DFT results

r²SCAN on r²SCAN+rVV10 geometries run on MgSiO₃ (amorphous), reaction Si-O + HBr → Si-Br + H-O of one molecule with one Si-O bond, at one 1.64 Å bond picked for a low transition state, with the attacked Si bonded to 4 O, and the leaving O to 2 Si and 1 Mg at angles of 124° and 130° to the bond (remark: not checked against measurements; a learned potential made the glass; other bonds change too; the search is unsure in glasses with a metal) finished: E(pre-reaction complex) − E(empty glass) − E(free molecule) = 1.32 eV
DFT-r2SCAN run on Ir atom inserted into amorphous Y₂Si₂O₇, charge 0, mean over cells' lowest sites (remark: a learned potential made the glass) finished: QB(Ir) = -0.14 e, total magnetization = 1 Bohr magnetons
PBE0-D3(BJ)/SMD//B3LYP-D4 run on NH₄⁺-assisted hydrolysis of the Si-O bond in Si(OSiH₃)₃-OH, a cluster model of SiO₂, in aqueous solution, 3 further explicit waters, etchant at 1 mol/L, an alternative to the lowest path found, associative path (remark: this method missed its lab check) finished: largest free energy barrier at 25 °C measured from the reactants or any preceding minimum = 91.0 kJ mol⁻¹
LAK on r²SCAN geometries run on amorphous Ga-Zn oxide (Ga:Zn = 1:1), O atom (bonded to 2 Ga and 1 Zn at 1.82 to 1.91 Å), defect-free, quenched sample 5 (remark: such values missed their lab check; a learned potential made the glass) finished: electric quadrupole coupling constant C_Q of the O-17 nucleus = 4.70 MHz
RPBE//rev-vdW-DF2 run on splitting of surface-bound SiH₂I₂ into adsorbed SiH₂I and one iodine adatom on the silicon-terminated (101̄2) face of NbSi₂ precovered with 6.5 bromine atoms per square nanometer, 1.53 nm² cell (remark: not checked against measurements; the surface itself rearranges; the layer rearranges into a higher form than its reference, and a lower one may exist) finished: surface reaction energy ΔE, each adsorbate in its own cell = 1.21 eV
RPBE//rev-vdW-DF2 run on CH₃CH₂I* → C₂H₅* + I* on Rh(111) with 5.0 × 10¹⁴ I atoms/cm² present beforehand, 1.01 nm² cell finished: Ea,rev (from separately adsorbed products) = 0.90 eV, change in apparent activation energy relative to the clean surface, both measured from the gas phase = 1.38 eV
PBE0-D3(BJ)//ωB97X-D3(BJ) run on prereaction complex for gas-phase formation of In(CH₃)(OH)₂ and CH₄ from In(CH₃)₂(OH) and H₂O by protonolysis, singlet (remark: not checked against measurements) finished: H_rel (298 K, separated reactants as zero) = -58.0 kJ mol⁻¹
DFT-HSE06 run on monoclinic HfO₂, pair made of a C-on-O substitution and a Lu-on-Hf substitution (C(O)–Lu(Hf)), charge +2, spin 1/2, on the O site with 3 Hf at a mean 2.08 Å, about C1 symmetry, nucleus: O with 1 C at 1.37 Å, 1 Hf at 2.13 Å and 1 Lu at 2.28 Å, 1.37 Å from the atom with the most spin finished: isotropic hyperfine interaction with the oxygen-17 nucleus = -14.2 MHz, axial component of the ¹⁷O hyperfine tensor, (A∥ − A_iso)/2 = -21.4 MHz, ¹⁷O quadrupole coupling constant = -7.67 MHz, asymmetry of the EFG tensor = 0.50, site spin magnetisation (Voronoi-cell integration) = 0.121 electrons, site-projected net spin of s character (PAW sphere) = 0.002 electrons